First-principles data

DFT (LDA) predicts that a sheet of C (two layers, parallel, C over a hollow) (remark: doubtful) has a vacuum work function of 4.53 eV. SCAN gives an ultrathin sheet of NbS₂ (bilayer, 180° twist, S on top of Nb) a vacuum work function of 5.43 eV.